At the HSE06, of the electrons alone, at long wavelengths level, tetragonal zircon BiVO$_4$ in #141 shows a Δn of 0.298 and a refractive index of 2.226. When BiVO4 (phase not stated) is measured, the refractive index is 2.45 (single crystal, at 670 nm, mean refractive index).